According to HSE06, HgZnSSe (#160) (-1.5% biaxial strain in the (0001) plane, other dimensions held) has a calculated energy gap of 0.7 eV.
According to LDA+U, SrCoO6Cl (P312) has a directional harmonic mean hole mass ⟨1/mh*⟩⁻¹ of 2.619 m_0, a Hill shear modulus of 64.91 GPa, an E_VRH of 168.1 GPa, a stiffness matrix element C11 of 282.8 GPa and a stiffness matrix element C12 of 118.6 GPa.